Computed values

compound & case & functional & remark & interatomic Cl-Sc distance in the activated complex (bond made by the reaction) [Å] & interatomic Ti-F distance in the activated complex (bond made by the reaction) [Å] & Ti-Cl separation at the saddle point (bond broken in the reaction) [Å] & F-Sc separation at the saddle point (bond broken in the reaction) [Å] & lower bound on the imaginary frequency of the transition state [cm⁻¹] \\
\hline
fivefold-coordinated site on ScF₃(100) & ligand transfer F* + TiCl4 → Cl* + TiFCl3, which hands Cl to a top Sc atom (originally bonded to 5 F; already with 2 Cl in place of as many F), 1.62 nm^2 surface supercell & r²SCAN+rVV10 & other bonds change too; the saddle covers only part of the step & 2.57 & 1.89 & 2.62 & 2.10 & 43 \\